- aminated monoclinic HfO2(001), with 3.8 bridging NH2 and 3.8 bridging OH per nm², reaction O-H* + SiMe3(NMe2) → O-SiMe3* + HNMe2 (SiMe3(NMe2) = (dimethylamino)trimethylsilane), 1.06 nm² cell: r2SCAN+rVV10 (remark: this method missed its lab check on barriers; an approximate top, which may be no true saddle; the slab has a lower form) activation barrier from the adsorbed state 1.89 eV, energy of the transition state with respect to the separated reactants 1.16 eV